DFT results

Si0.5Ge0.5(100) with Si–OH and Ge–H on every dimer, alternating sides along the dimer row, O atom (in O3Ru; bonded to Ru, and to Si of the surface) of reacted RuO4 (split into O2Ru (on Ge and Si), O (on Si) and O (on Ge and Si)), coverage 0.82 per nm²
functional: r2SCAN ΔSCF on r2SCAN+rVV10 geometries
remark: not checked against measurements; one random arrangement of the alloy; other products may be lower
initial-state component of the O 1s binding energy shift with respect to O bound to Ru in gaseous RuO4: -2.84 eV

α-cristobalite SiO2(101) surface with 4.9 single silanol groups per nm², surface O atom (bonded to Si, and to Ge of the adsorbate; 0.1 Å above the adsorbate-free surface's top heavy atom) beside the adsorbed product of the step O-Ge(OMe)3* + Sb(SiMe3)3 → O-Ge(OMe)2(Sb(SiMe3)2)* + SiMe3(OMe) (earlier: Ge(OMe)4 binds at O-H and loses OMe as MeOH), coverage 0.61 per nm²
functional: r2SCAN ΔSCF on r2SCAN+rVV10 geometries
remark: its lab check passed, but had no case like this; the product may have lower forms
initial-state part of BE(O 1s) − BE(substrate O 1s): -0.03 eV

pristine Cu(111), O atom (bonded to C and Ti) of intact adsorbed Ti(OiPr)4, coverage 0.67 per nm²
functional: r2SCAN ΔSCF on r2SCAN+rVV10 geometries
remark: not checked against measurements
initial-state part of the O 1s shift (relative to O bonded to C and Ti in gaseous Ti(OiPr)4, after adding the adsorbate-free surface's work function): 2.58 eV

amorphous SiO2 on amorphous InGaZnO4, O atom (bonded to 1 Ga at 1.89 Å, 1 W at 1.90 Å and 1 In at 2.22 Å; bonded to the added W; 6.3 Å into the amorphous InGaZnO4 from the other interface) at W on Ga's site with added H (charge +3; spin moment 1 μB; 6.8 Å into the amorphous InGaZnO4 from the interface) in a stack
functional: PBEsol ΔSCF on HSE06 geometries
remark: atoms' shifts narrowly missed their lab check; one small model of the interface; includes a wider rearrangement of the stack; an unsure alignment
O 1s binding-energy shift excluding final-state screening, vs. the same atom with no defect: 1.72 eV
final-state contribution to the O 1s core-level shift relative to the same atom without the defect: -0.48 eV

hydroxyl-covered hexagonal La2O3(0001) bearing 10.0 OH groups per square nanometer, surface O atom (bonded to 2 H and 2 La; donating an H bond to F, donating an H bond to O; 0.2 Å above the adsorbate-free surface's top heavy atom) beside the adsorbed product of the step O-H* + WF6 → O-WF5* + HF, coverage 0.83 per nm²
functional: r2SCAN ΔSCF on r2SCAN+rVV10 geometries
remark: its lab check passed, but had no case like this; one of several forms of this termination; the surface is metastable, as it has a lower form; the substrate's O line converged slowly; the product may have lower forms
initial-state part of BE(O 1s) − BE(substrate O 1s): 2.13 eV